DFT results

clean w-ZnO(10-10), reaction Zn* + WF6(g) → [1 W in Zn's place, with 4 F adsorbed]* + ZnF2(g) at a top Zn atom (originally bonded to 3 O), 1.34 nm² cell by RPBE//r2SCAN+rVV10 (remark: not checked against measurements) → reaction energy of the conversion -0.30 eV
clean α-Al2O3(0001), reaction Al* + BCl3(g) → [1 B in Al's place]* + AlCl3(g) at a top Al atom (originally bonded to 3 O), 1.37 nm² cell by RPBE//r2SCAN+rVV10 (remark: not checked against measurements) → reaction energy of the conversion -1.92 eV
bare β-Ga2O3(010), reaction Ga* + GeCl4(g) → [1 Ge in Ga's place, with 1 Cl adsorbed]* + GaCl3(g) at a top Ga atom (originally bonded to 3 O), 1.37 nm² cell by r2SCAN+rVV10 (remark: not checked against measurements; the surface is metastable, as it has a lower form) → reaction energy of the conversion -1.42 eV
clean bixbyite In2O3(111), reaction In* + TaF5(g) → [1 Ta in In's place, with 2 F adsorbed]* + InF3(g) at a top In atom (originally bonded to 5 O), 1.78 nm² cell by rev-vdW-DF2//r2SCAN+rVV10 (remark: not checked against measurements) → reaction energy of the conversion 0.54 eV
bare m-HfO2(-111) surface, reaction Hf* + WF6(g) → [1 W in Hf's place, with 2 F adsorbed]* + HfF4(g) at a top Hf atom (originally bonded to 6 O), 1.31 nm² cell by RPBE//r2SCAN+rVV10 (remark: not checked against measurements) → reaction energy of the conversion -1.54 eV
bare MgO(100), reaction Mg* + MoF6(g) → [1 Mo in Mg's place, with 4 F adsorbed]* + MgF2(g) at a top Mg atom (originally bonded to 5 O), 1.41 nm² cell by HSE06-D3(BJ)//r2SCAN+rVV10 (remark: not checked against measurements) → reaction energy of the conversion -2.29 eV
bare monoclinic ZrO2(-111), reaction Zr* + SiF4(g) → [1 Si in Zr's place]* + ZrF4(g) at a top Zr atom (originally bonded to 6 O), 1.33 nm² cell by ωB97M-V//r2SCAN+rVV10 (remark: not checked against measurements) → reaction energy of the conversion 2.37 eV
uncovered (110) surface of SnO2 in the rutile structure, reaction Sn* + WCl6(g) → [1 W in Sn's place, with 2 Cl adsorbed]* + SnCl4(g) at a top Sn atom (originally bonded to 5 O), 1.29 nm² cell by rev-vdW-DF2//r2SCAN+rVV10 (remark: not checked against measurements; sensitive to the slab's thickness) → reaction energy of the conversion -2.81 eV
uncovered (110) surface of TiO2 in the rutile structure, reaction Ti* + TaCl5(g) → [1 Ta in Ti's place, with 1 Cl adsorbed]* + TiCl4(g) at a top Ti atom (originally bonded to 5 O), 1.15 nm² cell by ωB97M-V//r2SCAN+rVV10 (remark: not checked against measurements; sensitive to the slab's thickness) → reaction energy of the conversion -1.16 eV
bare Cu2O(111) surface, reaction Cu* + AlCl3(g) → [1 Al in Cu's place, with 2 Cl adsorbed]* + CuCl(g) at a top Cu atom (originally bonded to 1 O), 1.24 nm² cell by RPBE//r2SCAN+rVV10 (remark: not checked against measurements; a state may be metastable) → reaction energy of the conversion -0.59 eV
clean bixbyite Y2O3(111), reaction Y* + ZrCl4(g) → [1 Zr in Y's place, with 1 Cl adsorbed]* + YCl3(g) at a top Y atom (originally bonded to 5 O), 1.94 nm² cell by r2SCAN+rVV10 (remark: not checked against measurements) → reaction energy of the conversion -1.93 eV
bare NiO(100), reaction Ni* + BF3(g) → [1 B in Ni's place, with 1 F adsorbed]* + NiF2(g) at a top Ni atom (originally bonded to 5 O), 1.38 nm² cell by rev-vdW-DF2//r2SCAN+rVV10 (remark: not checked against measurements) → reaction energy of the conversion 2.28 eV
clean bixbyite Sc2O3(111), reaction Sc* + AlCl3(g) → [1 Al in Sc's place]* + ScCl3(g) at a top Sc atom (originally bonded to 5 O), 1.67 nm² cell by rev-vdW-DF2//r2SCAN+rVV10 (remark: not checked against measurements) → reaction energy of the conversion 0.55 eV